First-principles data

We ran HSE06 on r2SCAN geometries on a Ga atom (bonded to 4 O; 3.97 Å from the defect) (the higher in coupling of 2 such) at interstitial H (charge -1; as H on metal; nearest metals Zn at 1.6 Å, In at 1.8 Å, Ga at 2.5 Å, Zn at 3.0 Å and In at 3.2 Å) in a-InGaZnO4 (cooling rate 270 K/ps) (remark: such values missed their lab check; a learned potential made the glass; usually not the lowest form at this charge) and found that its ⁷¹Ga quadrupole coupling constant (C_Q) is 18.4 MHz.